Q: What does DFT (r2SCAN) give for MgBe4S5 in Cmc21?
A: The volumetric mass density is 2.31 g/cm3, the energy relative to competing phases is 46 meV atom⁻¹ and the cohesive energy per atom is 4.43 eV/atom.

Task: estimate the DFT (r2SCAN) result for SrPt$_{2}$Si$_{2}$ in P4/nmm.
Answer: volumetric mass density 9.68 g/cm3, energy relative to competing phases 29 meV atom⁻¹, cohesive energy per atom 5.47 eV/atom and D(E$_{F}$) 0.41 per eV per atom

Task: estimate the DFT (r2SCAN) result for Sr$_{3}$Ga$_{2}$N$_{4}$ in C2/c.
Answer: volumetric mass density 5.40 g/cm3, energy relative to competing phases 12 meV atom⁻¹ and cohesive energy per atom 4.14 eV/atom
In the lab, Sr3Ga2N4 (orthorhombic) shows a density of 5.204 g/cm³ (calculated from X-ray cell).

Task: estimate the r2SCAN+rVV10 result for rubidium azide in Immm.
Answer: volumetric mass density 2.50 g/cm3 and cohesive energy per atom 4.00 eV/atom
Experimentally, RbN3 (tetragonal, I4/mcm) has a density of 2.79 g/cm³ (298 K).

Task: estimate the vdW-DF-cx result for Hg3SiS2F6 in P-3m1.
Answer: volumetric mass density 6.25 g/cm3
As measured, Hg3SiS2F6 (α, orthorhombic) has a density of 6.607 g/cm³ (calculated from X-ray cell).

Task: estimate the r2SCAN+rVV10 result for LiNd$_{3}$SiSe$_{4}$S$_{3}$ in P6$_{3}$.
Answer: volumetric mass density 5.28 g/cm3 and energy relative to competing phases 1 meV atom⁻¹

Q: What does r2SCAN+rVV10 give for RbAg2VS4 in I-42m?
A: The volumetric mass density is 4.25 g/cm3, the energy relative to competing phases is 29 meV atom⁻¹ and the cohesive energy per atom is 3.82 eV/atom.

Q: What does DFT (r2SCAN) give for LuAlF$_{6}$ in Pca2$_{1}$?
A: The volumetric mass density is 4.65 g/cm3, the energy relative to competing phases is 111 meV atom⁻¹ and the cohesive energy per atom is 5.67 eV/atom.

Q: What does DFT (LDA) give for SrRuSi in P4/nmm?
A: The volumetric mass density is 5.57 g/cm3 and the D(E$_{F}$) is 0.40 per eV per atom.

Q: What does DFT (r2SCAN) give for Rb$_{2}$PbGeBr$_{6}$ in P2$_{1}$?
A: The volumetric mass density is 4.16 g/cm3, the energy relative to competing phases is 8 meV atom⁻¹ and the cohesive energy per atom is 2.94 eV/atom.

Task: estimate the DFT (r2SCAN) result for Lu$_{6}$YOs$_{3}$ in Pmma (ISPIN = 1).
Answer: volumetric mass density 11.80 g/cm3, cohesive energy per atom 5.74 eV/atom and D(E$_{F}$) 0.464 per eV per atom

Q: What does r2SCAN+rVV10 give for SrAu$_{2}$Al in P6$_{3}$/mmc?
A: The volumetric mass density is 9.09 g/cm3, the energy relative to competing phases is 45 meV atom⁻¹, the cohesive energy per atom is 3.99 eV/atom and the D(E$_{F}$) is 0.43 per eV per atom.

Q: What does DFT (r2SCAN) give for Ba$_{3}$Al$_{2}$F$_{12}$ in Pnnm?
A: The volumetric mass density is 4.83 g/cm3, the energy relative to competing phases is -15 meV atom⁻¹ and the cohesive energy per atom is 5.51 eV/atom.

Task: estimate the DFT (r2SCAN) result for Ag2AuI3 in C2.
Answer: volumetric mass density 6.35 g/cm3, energy relative to competing phases 28 meV atom⁻¹ and cohesive energy per atom 2.36 eV/atom

Q: What does DFT (r2SCAN) give for disilicon dinitride oxide in Cmc2$_{1}$?
A: The volumetric mass density is 2.81 g/cm3 and the energy relative to competing phases is -31 meV atom⁻¹.
Experiment gives it a density of 2.84 g/cm³ (sinoite, calculated from X-ray cell).

Task: estimate the r2SCAN+rVV10 result for K$_{2}$WS$_{4}$ in Pnma.
Answer: volumetric mass density 3.36 g/cm3, energy relative to competing phases -94 meV atom⁻¹ and cohesive energy per atom 4.36 eV/atom

Q: What does DFT (r2SCAN) give for TcAlSi in I4mm?
A: The volumetric mass density is 6.34 g/cm3, the energy relative to competing phases is 12 meV atom⁻¹ and the cohesive energy per atom is 5.51 eV/atom.

Q: What does r2SCAN+rVV10 give for hexagonal gallium telluride in P6$_{3}$/mmc?
A: The volumetric mass density is 5.36 g/cm3 and the energy relative to competing phases is -83 meV atom⁻¹.
Measurements on GaTe (monoclinic, C2/m) find a density of 5.44 g/cm³.

Q: What does DFT-PBEsol give for PrPd2Hg4Tl3 in Amm2?
A: The volumetric mass density is 13.15 g/cm3 and the D(E$_{F}$) is 0.44 per eV per atom.

Q: What does DFT (r2SCAN) give for Na$_{4}$MgCr$_{3}$O$_{12}$ in I-4?
A: The volumetric mass density is 3.00 g/cm3, the energy relative to competing phases is 37 meV atom⁻¹ and the cohesive energy per atom is 4.62 eV/atom.

Task: estimate the DFT-PBEsol result for BaCoRuSb$_{2}$ in I-4m2.
Answer: volumetric mass density 7.72 g/cm3 and D(E$_{F}$) 0.56 per eV per atom

Q: What does DFT (r2SCAN) give for Nb$_{2}$NO$_{6}$F in Cm?
A: The volumetric mass density is 4.09 g/cm3 and the cohesive energy per atom is 5.68 eV/atom.

Task: estimate the r2SCAN+rVV10 result for BiBr3 in C2/m.
Answer: volumetric mass density 5.28 g/cm3, energy relative to competing phases -320 meV atom⁻¹ and cohesive energy per atom 2.56 eV/atom
Measurements on BiBr3 (P21/c) find a density of 5720 kg/m³ (298 K) and a cohesive energy of 1.96 eV per atom (heats of formation).

Task: estimate the DFT (r2SCAN) result for ScAl$_{3}$N$_{4}$ in Pmn2$_{1}$.
Answer: volumetric mass density 3.35 g/cm3, energy relative to competing phases 111 meV atom⁻¹ and cohesive energy per atom 5.91 eV/atom